Formula & Symmetry & System & measured & Method & Remark & Valence band maximum below the vacuum level [eV] \\
\hline
GaIn3SSe3 & #6 & freestanding sheet, layer count 1 & - & HSE06@PBE & - & 6.44 \\
AsGa3P2 & #44 & (1 0 0) facet, 3.9-Å-thick slab & - & PBEsol+D3 & - & 5.40 \\
GeSe2 & #122 & (1 1 0) facet, 15.0-Å-thick slab & - & HSE06 & - & 6.81 \\
GeSSe & #156 & freestanding sheet, layer count 1 & - & PBE+D3(BJ) & doubtful & 5.57 \\
AlGa2Sb3 & #44 & (0 1 0) facet, 13.0-Å-thick slab & - & PBEsol & - & 4.63 \\
GaInSSe & #160 & freestanding sheet, 3-layer slab & - & PBE0@PBE & doubtful & 6.43 \\
zinc-blende AlN & - & (1 1 0) facet, 13.9-Å-thick slab & AlN (P63mc): ionisation energy 9.5 eV (air-exposed epitaxial film, unchanged after sputter and anneal, synchrotron ARUPS) & PBE & - & 5.61 \\
baddeleyite (O2Zr) & - & (0 0 1) facet, 10.6-Å-thick slab & - & r2SCAN & doubtful: a label or description may not fit the structure that was computed & 7.45 \\
wurtzite CuCl & P63mc & (10-10) surface, 9.9 Å film & - & PBEsol & doubtful: the cells may differ in a second way, such as a distortion that only some of them made, so their differences needn't come from the stated change & 5.50 \\
BrGe2P & - & Br-site I (I(Br)) in a sheet, substituted fraction x = 1/8 & - & PBE & doubtful & 5.03 \\
perovskite MnO3Y & - & (1 0 0) facet, 5.6-Å-thick slab & - & PBEsol & - & 5.00 \\
ClCsITl & #99 & (1 1 0) facet, 3.5-Å-thick slab & - & HSE06@PBE & - & 5.46 \\
I6PbSn & #146 & freestanding sheet, layer count 1 & - & PBE+D3 & - & 6.11 \\
BN & - & film with its surfaces parallel to the (10-10) planes, thickness ≈ 9 Å & - & PBEsol & - & 6.41 \\
GeSe2Sn & - & freestanding sheet & - & HSE06@PBE & - & 4.57 \\
ferroelectric LiTaO3 & R3c & (11-20) surface, 10.3 Å film & - & PBEsol & - & 6.84 \\
Janus PtSSe & - & freestanding sheet, 3-layer slab & - & LDA & doubtful & 5.68 \\
MoS4W & #8 & freestanding sheet, 2-layer slab & - & PBE+D3(BJ) & doubtful & 5.35 \\
Cd3Zn2S5 & Cm & (010) surface, 6.0 Å film & - & PBEsol & - & 6.00 \\
rock-salt SrO & Fm-3m & (001) surface, 13.0 Å film & - & HSE06 & - & 4.55 \\
BiGeSbTe4 & #11 & freestanding sheet, layer count 1 & - & rev-vdW-DF2 & - & 5.23 \\
MgCdSe2 & P3m1 & (11-20) surface, 6.5 Å film & - & AM05 & - & 5.99 \\
CaClPSr & #123 & (1 1 0) facet, 9.1-Å-thick slab & - & r2SCAN & - & 3.50 \\
Ge2SSe & - & freestanding sheet & - & HSE06@PBE & - & 5.00 \\